Computed values

With HSE06, we obtain for trigonal Eu2MgH6 [#164] a computed Eg^dir of 2.16 eV.
Calculations on orthorhombic RbCuO2 [#63] with r2SCAN+rVV10 yield a computed Eg^dir of 1.74 eV.
Calculations on orthorhombic CsLu3O5 [#47] with HSE06 yield a computed Eg^dir of 5.49 eV.
Calculations on tetragonal lithium hydroxide chloride [#99] with HSE06 yield a computed Eg^dir of 7.11 eV.
Calculations on monoclinic SrAu2ThO4 [#10] with HSE06 yield a computed Eg^dir of 3.47 eV, a ρ_calc of 8.44 g/cm3 and a ΔE vs. competing phases of 82 meV/atom.
With HSEsol, we obtain for tetragonal potassium hexachlorohafnate [#87] a computed Eg^dir of 5.56 eV, a ρ_calc of 3.10 g/cm3 and a ΔE vs. competing phases of 7 meV/atom.
Calculations on monoclinic MnV2O7 [#12] with r2SCAN+U yield a computed Eg^dir of 1.81 eV.
With r2SCAN+U, we obtain for monoclinic sodium ditungstate [#5] a computed Eg^dir of 3.07 eV.
Measurements on KBO2 (R-3c) find a density of 2.3 g/cm³ (298 K). Calculations on tetragonal potassium metaborate [#122] with HSE06 yield a computed Eg^dir of 8.30 eV, a ρ_calc of 3.41 g/cm3 and a ΔE vs. competing phases of 258 meV/atom.
Calculations on beta-lanthanum disulfide with HSE06 yield a computed Eg^dir of 1.89 eV.
Calculations on hexagonal RbZnAs [#194] with HSE06 yield a computed Eg^dir of 1.01 eV.
With HSE06, we obtain for triclinic selenium oxybromide [#2] a computed Eg^dir of 3.20 eV.
With HSE06, we obtain for RuB2 [Pnma] a computed Eg^dir of 1.04 eV.
Calculations on alpha-uranium oxytetrafluoride with HSE06 yield a computed Eg^dir of 4.78 eV.
With PBE, we obtain for Na2(OH)I [C2/m] a computed Eg^dir of 3.50 eV.
With PBE0, we obtain for CsTaF6 [R-3] a computed Eg^dir of 9.53 eV, a ρ_calc of 4.38 g/cm3 and a ΔE vs. competing phases of -71 meV/atom.
When Li4PbO4 (orthorhombic, Cmcm) is measured, the density is 4.98 g/cm³. With HSE06, we obtain for cubic lithium orthoplumbate [#215] a computed Eg^dir of 3.18 eV, a ρ_calc of 5.20 g/cm3 and a ΔE vs. competing phases of 43 meV/atom.
Calculations on rhombohedral LiAcTeF2 [#160] with HSE06 yield a computed Eg^dir of 4.19 eV, a ρ_calc of 6.57 g/cm3 and a ΔE vs. competing phases of 27 meV/atom.
Calculations on orthorhombic Cs2Pt3Se4 [#69] with HSEsol yield a computed Eg^dir of 2.37 eV, a ρ_calc of 7.47 g/cm3 and a ΔE vs. competing phases of -37 meV/atom.
Calculations on monoclinic ThTe2Se [#11] with r2SCAN yield a computed Eg^dir of 0.78 eV.
Calculations on tetragonal CsMn2AsTe [#107] with HSE06 yield a computed Eg^dir of 1.84 eV.
With HSE06, we obtain for rhombohedral TlCd(NO2)3 [#146] a computed Eg^dir of 3.89 eV.
Calculations on hexagonal KLuPo2 [#194] with HSE06 yield a computed Eg^dir of 2.13 eV.
With r2SCAN+rVV10, we obtain for tetragonal Ca2AuSb [#141] a computed Eg^dir of 0.82 eV.
Calculations on monoclinic Na2CrMoS4 [#13] with HSE06 yield a computed Eg^dir of 2.03 eV.
With r2SCAN+U, we obtain for NiMnSc2O6 [P21/c] a computed Eg^dir of 2.33 eV.
With HSE06, we obtain for monoclinic RuPS [#14] a computed Eg^dir of 1.83 eV.
Calculations on rhombohedral lead hexaselenohypodiphosphate [#148] with HSE06 yield a computed Eg^dir of 2.07 eV.
With HSE06, we obtain for Mg2SBr2 [R-3m] a computed Eg^dir of 5.26 eV.
With r2SCAN, we obtain for tetragonal CuHfF6 [#139] a computed Eg^dir of 0.97 eV.
Calculations on triclinic SrMn2O4 [#2] with r2SCAN+U+rVV10 yield a computed Eg^dir of 2.47 eV.
With HSE06, we obtain for monoclinic Sr2ScOsO6 [#12] a computed Eg^dir of 2.13 eV and a ρ_calc of 6.62 g/cm3.